{"formula": "InGaZnO4", "sg": "P2/m", "case": "Al on Ga's site next to a vacancy of Zn, Ga and Zn ordered in rows, charge -1, spin 1/2, about C1 symmetry, nucleus: In with 6 O at 2.10 to 2.26 Å, 4.64 Å from the atom with the most spin", "xc": "PBEsol on HSE06 geometries", "remark": "this charge is never the stable one", "CQ(¹¹⁵In) [MHz]": 207, "net spin within the atom's Voronoi cell [electrons]": 0.000}
{"formula": "α-cristobalite SiO2(101) with 4.9 single silanols per nm²", "case": "etch step (*O)2HfF2 + HF(g) + H2O(g) → (*O)HfF3 + *OH + H2O(g) (HF breaking the Hf-O back bond, with H2O as the proton's relay; once the site has reacted with 1 HF; Hf in place of the reacting Si atom; the site also has a dative bond to *OH), 1.63 nm² cell", "xc": "r2SCAN+rVV10", "remark": "this method missed its lab check on barriers; a lower path may exist; the saddle may be that of another motion", "activation barrier (from an intermediate) [eV]": 0.56, "relative TS energy (separated reactants = 0) [eV]": -1.19, "Ea,rev (from an intermediate) [eV]": 0.21, "maximum energy increase from any state to any later state along the reaction path, counting desorption [eV]": 1.10}